First-principles data

When an H atom (neighbours In at 1.82 Å (which has 5 O), Zn at 1.90 Å (4 O); nearest O at 2.47 and 2.59 Å) at interstitial H (charge -1; as H on metal; nearest metals In at 1.8 Å, Zn at 1.9 Å, Zn at 2.5 Å, Zn at 3.0 Å and Zn at 3.0 Å) in amorphous oxide with a metal composition of In:Ga:Zn = 1:3:6 is calculated with DFT-r2SCAN (remark: such values missed their lab check, which had only other elements; a learned potential made the glass; usually not the lowest form at this charge), the quadrupole coupling C_Q of ²H is 0.052 MHz and the field-gradient asymmetry η is 0.13. We ran DFT-r2SCAN on an H atom (of a hydroxyl; nearest O at 1.001 and 1.53 Å; its O has In at 2.14 Å (which has 5 O), In at 2.20 Å (6 O)) at interstitial H (charge -1; as a hydroxyl; nearest metals Ga at 2.3 Å, In at 2.3 Å, In at 2.6 Å, In at 2.9 Å and Ga at 2.9 Å) in amorphous In-Ga-Zn oxide (In:Ga:Zn = 3:2:1) (remark: such values missed their lab check, which had only other elements; a learned potential made the glass; it may ionize in a larger cell; metals trap two of the electrons, and in HSE06 such forms are almost never as stable as charge +1) and found that its quadrupole coupling C_Q of ²H is 0.183 MHz and its field-gradient asymmetry η is 0.19.